Computed values

r2SCAN-L run on tetragonal V-Fe-Ga compound VFe6Ga [P4/mmm] (remark: doubtful) finished: electronic density of states near the Fermi level (within about 0.4 eV) = 0.759 states/eV per atom, DOS spin polarization near EF = -27.21 %, largest local spin magnetic moment μ_spin = 2.535 μB